Ta6Au5C4 (0001) surface (P3m1) by r²SCAN (remark: on the second side of (0001), next to Au) => energy of H2O's fragments side by side in r2SCAN 0.72 eV